DFT results

Niobium replacing tungsten (site 2 of 4) in ordered WSe₁.₂₅Te₀.₇₅ in P3m1 (on 1 of 12 sublattice sites) was studied in PBE+D3(BJ), where its substitution energy equals -1.0 eV.
Within PET-OMAD-S (machine-learned potential), Mg₆As₂PBr₃ in R32 is found to have a volume of 25 Å³/atom.
Within DFT-PBE, the (1 1 0) facet of sphalerite zinc selenide (film 10.1 angstroms in thickness) is found to have a surface energy of 0.3 J/m2. When it is measured, the surface energy is 0.6 J/m² ((110) face, fracture energy, fracture experiments).
BeSnAs₂ in R3m was studied in PET-OMat-S (machine-learned potential), where its volume equals 23 Å³/atom.
Within DFT-PBEsol, CrRuCuIn in P4mm (remark: not the ground state) is found to have a lattice constant a of 3.205 Å, a lattice constant c of 5.734 Å, a density of 9.346 g/cm³, a mean distance to the nearest neighbour of 2.564 Å and a shortest distance between two atoms of 2.485 Å.
Within PBE0@PBE, the (100) surface of SnGeO4 in P-421m (6.9 Å film) is found to have an ionization potential of 9.7 eV.
Within DFT-r2SCAN, the (101̄0) facet of palladium silicide (Pd₂Si) in P6̄2m (film 11.2 angstroms in thickness) is found to have a work function of 4.8 eV. As measured, Pd2Si (P-62m) has a work function of 5.1 eV.
Within DFT (LDA), a neutral germanium-on-tin antisite defect in SnSi₂Ge₃ in P3m1 (24-atom simulation cell, with respect to the elemental phases) (remark: doubtful: it includes the strain energy of another functional's geometry) is found to have a formation energy of -0.2 eV.
Al₄P₂NAs in Pm was studied in DFT-PBE, where its density equals 2.904 g/cm³, its mean distance to the nearest neighbour equals 2.174 Å, its lattice constant a equals 6.459 Å, its lattice constant b equals 3.735 Å, its lattice constant c equals 6.491 Å and its β of the conventional cell equals 109.1 °.
The (1 0 0) facet of Lu₄S₅O in C2 (film 19.6 angstroms in thickness) was studied in HSE06+D3(BJ), where its ionization potential equals 6.2 eV.
Within MACE-MPA-0 (machine-learned potential), CoCu2 in Fm-3m is found to have a shear modulus (Hill average) of 4.10 GPa, a Young's modulus (Hill average) of 12.11 GPa, an elastic constant C11 of 94.54 GPa, an elastic constant C12 of 84.82 GPa and an elastic constant C44 of 3.66 GPa.
Within DFT-PBEsol, nitrogen replacing oxygen (site 2 of 3) in GeSi₂O₆ in C2 (4.17% N-doped) is found to have a lattice constant a of 8.709 Å, a lattice constant b of 4.923 Å, a lattice constant c of 5.511 Å, a mean distance from the doped site to its 2 nearest neighbours of 1.768 Å and a change in volume per atom of 0.327 %.
The (112̄0) facet of ordered Si₀.₅Ge₀.₅ in P3̄m1 (d_slab = 9.9 Å, hydrogen termination) was studied in HSEsol, where its electron affinity equals 3.3 eV.
Scandium replacing molybdenum (site 2 of 4) in ordered MoSe₀.₇₅S₁.₂₅ in Cm (12.5% Sc-doped) was studied in PBE+D3(BJ), where its lattice constant a equals 25.04 Å, its lattice constant b equals 3.242 Å, its lattice constant c equals 5.611 Å, its mean distance from the doped site to its 6 nearest neighbours equals 2.528 Å and its change in volume per atom equals 1.941 %.
Pb₂BiSb₃O₆S₆ in P1 was studied in DFT-r2SCAN, where its volume equals 19 Å³/atom.
A two-dimensional crystal of HfPtSSe₃ in Cm (2L) was studied in PBE+D3(BJ), where its mean distance to the nearest neighbour equals 2.516 Å, its height between the outermost atoms equals 9.196 Å and its mean spacing of the layers equals 5.898 Å.